Simulation summary

We ran ωB97X-D3(BJ) on gaseous ReO2(OMe)⁻ (doublet, anion of: methoxodioxorhenium) and found that its shortest centre–ligand Re–O bond distance is 1.721 Å, its largest Re–O separation between centre and ligand is 1.935 Å, its minimum bond angle θ(O–Re–O) is 117 degrees and its maximum O-Re-O angle is 125 degrees. We ran LDA on ZrO₂:(Lu,Ta) in the polar Pca2₁ phase, on 6.25% and 6.25% of cation sites respectively (fully relaxed, one Zr₂₈Lu₂Ta₂O₆₄ special quasirandom structure (SQS), single-domain, x_1 along the long axis and x_3 along P, with P referenced to fluorite) (remark: not checked against measurements) and found that its piezo coefficient d33 is -3.4 pm/V, its piezo coefficient d31 is -1.0 pm/V, its piezo coefficient d32 is -2.6 pm/V, its piezo coefficient d15 is -1.9 pm/V, its piezo coefficient d24 is 9.2 pm/V and its film piezoelectric modulus d33,f under substrate clamping, along c is -4.67 pm/V. We ran r2SCAN+rVV10 on adsorbed SnCl₄ on the clean (001) surface of C54-TiSi₂ (molecular adsorption, coverage 0.64 nm⁻²) (remark: partly dissociated, with a bond stretched by over 18%; the thin slab distorts; the surface is metastable, as it has a lower form; at best metastable, as a reacted form is lower in r2SCAN+rVV10) and found that its distortion energy of the surface on adsorption is 0.43 eV, its E_def(adsorbate) is 3.58 eV, its interaction energy of the strained adsorbate and surface in the distortion/interaction analysis is -8.85 eV, its nonlocal correlation contribution to the adsorption energy (dispersion) is -0.49 eV, its ΔZPE of adsorption is -0.01 eV and its largest harmonic wavenumber of the adsorbed species is 328 cm^-1. We ran r2SCAN+rVV10 on a free-standing (111) film of 10 cation layers cut from polar orthorhombic (Pca21) ZrO2 (polar axis c, bare) (remark: not checked against measurements) and found that its layer-averaged cation Bader charge (cation layer 1, numbered from the positive face of the polarisation) is 2.64 e, its layer-averaged cation Bader charge (cation layer 2, numbered from the positive face of the polarisation) is 2.68 e, its layer-averaged cation Bader charge (cation layer 3, numbered from the positive face of the polarisation) is 2.68 e, its layer-averaged cation Bader charge (cation layer 4, numbered from the positive face of the polarisation) is 2.68 e, its layer-averaged cation Bader charge (cation layer 5, numbered from the positive face of the polarisation) is 2.68 e and its layer-averaged cation Bader charge (cation layer 6, numbered from the positive face of the polarisation) is 2.68 e. When gaseous CuCp (name: (cyclopentadienyl)copper) is calculated with ωB97X-D3(BJ), the vibrational zero-point energy is 2.257 eV. When the gas-phase dissociative electron attachment e⁻ + EtOH → C2H5 + OH⁻ (parent molecule: ethanol) is calculated with B2GP-PLYP-D3(BJ)//ωB97X-D3(BJ) (remark: not checked against measurements), the thermochemical threshold at 0 K is 2.13 eV. We ran optB88-vdW//rev-vdW-DF2 on CHNH₂* dissociation to NH₂* + CH* on Mo₃Si(110)-Si (remark: not checked against measurements) and found that its ΔE_r (each adsorbed species calculated separately) is -0.38 eV. We ran r2SCAN+rVV10 on adsorbed NH₂ on unpassivated Si(100) with a p(2×2) buckled-dimer reconstruction (molecular adsorption, coverage 0.85 nm⁻²) and found that its total Bader charge summed over the adsorbate atoms, net of nuclear charge is -0.78 e, its vacuum level shift upon adsorption is -0.39 eV and its adsorbate spin magnetic moment from Hirshfeld partitioning (absolute value) is 0.00 μ_B. We ran scalar-relativistic ωB97M-V on a free pair of neutral copper and molybdenum atoms (lowest-lying state found, measured from the free-atom dissociation limit) (remark: not checked against measurements) and found that its interaction energy at a separation of 0.3 Å is 7822.6 eV, its interaction energy at a separation of 0.35 Å is 5257.8 eV, its interaction energy at a separation of 0.4 Å is 3648.6 eV, its interaction energy at a separation of 0.45 Å is 2598.2 eV, its interaction energy at a separation of 0.5 Å is 1906.8 eV and its interaction energy at a separation of 0.6 Å is 1032.7 eV. We ran B2GP-PLYP-D3(BJ)//ωB97X-D3(BJ) on the dissociation of YOF into YF and O in the gas phase (remark: not checked against measurements) and found that its bond dissociation energy at 0 K is 6.15 eV. When the electron-attachment-induced cleavage of vapor-phase InF(OH)₂ into neutral In(OH)₂ and the atomic fluorine anion is calculated with B2GP-PLYP-D3(BJ)//ωB97X-D3(BJ) (remark: not checked against measurements), the thermochemical threshold at 0 K is 1.18 eV. When the gas-phase abstraction Ir(EtCp)(chd) + OH → Ir(cyclo[C(CHCH3)CHCHCHCH])(chd) + H2O (chd: 1,3-cyclohexadiene) is calculated with transition-state theory with Eckart tunneling on PBE0-D3(BJ)//ωB97X-D3(BJ) (remark: not checked against measurements; overstated, as the saddle lies below the reactants), the log10 of the high-pressure-limit rate constant (cm³ molecule⁻¹ s⁻¹) at 100 °C is -9.9, the log10 of the high-pressure-limit rate constant (cm³ molecule⁻¹ s⁻¹) at 200 °C is -10.5, the log10 of the high-pressure-limit rate constant (cm³ molecule⁻¹ s⁻¹) at 300 °C is -10.9 and the log10 of the high-pressure-limit rate constant (cm³ molecule⁻¹ s⁻¹) at 400 °C is -11.2.